{"formula": "BrInS", "sg": "Pmmn", "xc": "r2SCAN+rVV10", "net magnetic moment μ [μB per atom]": 0.0}
{"formula": "Al2P4SiZn", "sg": "Pc", "xc": "r²SCAN", "high-frequency dielectric constant": 8.28}
{"formula": "CdGaInTe4", "sg": "I-4", "xc": "r2SCAN+rVV10", "ε_s": 12}
{"formula": "CoCr2P3", "sg": "P63/mmc", "xc": "r²SCAN", "net magnetic moment μ [μB per atom]": 0.0}
{"formula": "ordered InSe0.5S0.5", "sg": "R3m", "xc": "r2SCAN+rVV10", "computed energy band gap [eV]": 1.0}
{"formula": "AlB4Co4", "sg": "Immm", "xc": "r²SCAN", "mean atomic volume [Å3/atom]": 8}
{"formula": "Nb4SiTe4", "sg": "Pbam", "case": "wavelength: 633, thickness: 10", "xc": "r²SCAN", "solar absorptivity of a planar surface [%]": 59, "daylight transmittance at a film thickness of 10 nm [%]": 40, "width of the photon-energy interval showing hyperbolic behaviour [eV]": 0.19, "reflectivity difference ΔR between polarisations at λ = 633 nm [points]": 12, "mean absorption cross section per unit volume of a small sphere in water at wavelengths from 400 to 700 nm [μm² per μm³]": 11.9, "mean absorption cross section per unit volume of a small sphere in water at wavelengths from 700 to 1350 nm [μm² per μm³]": 3.5}
{"formula": "Cl2IIn3", "sg": "Cmcm", "xc": "r2SCAN+rVV10", "formation energy per atom [eV atom⁻¹]": -0.8}
{"formula": "BrIn", "sg": "Fm-3m", "xc": "r²SCAN", "electron effective mass m* [m_e]": 0.29}
{"formula": "Cs3BP2", "sg": "C2/c", "xc": "r2SCAN+rVV10", "calculated density [g/cm³]": 3.62, "formation energy ΔE_cp relative to the most competing phases [meV atom⁻¹]": -128, "crystal binding energy relative to isolated atoms [eV atom⁻¹]": 3.21, "observed": "Cs3BP2 (phase not stated): density 3.548 g/cm³ (single crystal, calculated from X-ray cell)"}
{"formula": "CrVO4", "sg": "Cmmm", "xc": "r²SCAN", "formation energy per atom [eV atom⁻¹]": -2.4}
{"formula": "Rb2TeI2Cl4", "sg": "P-1", "case": "gap: HSE06, wavelength: 589, thickness: 500", "xc": "r2SCAN+rVV10 with independent particles and HSE06's gap, at long wavelengths", "zero-frequency IPA refractive index n(0)": 2.17, "static birefringence Δn (IPA)": 0.461}
{"formula": "ilmenite-type Cl3MnNa", "xc": "r2SCAN+U+rVV10", "computed energy band gap [eV]": 4.5}
{"formula": "F3Y", "sg": "Cmcm", "case": "temperature: 300", "xc": "r²SCAN", "largest eigenvalue of κ_lat (r2SCAN, phonon BTE, T = 300 K) [W/mK]": 6.61, "minimum over directions of the r2SCAN lattice thermal conductivity (LTC) at 300 K [W/mK]": 5.24, "lattice thermal conductivity anisotropy κ_max/κ_min at 300 K (r2SCAN)": 1.3, "directionally averaged lattice thermal conductivity κ_l at 300 K for a monoisotopic composition (Peierls–Boltzmann equation, r2SCAN) [W/mK]": 6.11, "average frequency-normalised phonon linewidth at 300 K (Boltzmann transport, r2SCAN) [%]": 2.6, "mean free path above which phonons carry half of the heat at 300 K (Boltzmann transport, r²SCAN) [nm]": 10.3}
{"formula": "C4CaLu", "sg": "C2/m", "xc": "r²SCAN", "mean atomic volume [Å3/atom]": 14}
{"formula": "Ba4GeTe2", "sg": "Cc", "xc": "HSE", "computed smallest direct gap [eV]": 0.91}